Simulation summary

Formula & Space group & Functional & Computed smallest direct gap [eV] \\
\hline
CdInGaSe$_{2}$Te$_{2}$ & No. 5 & HSEsol & 1.753 \\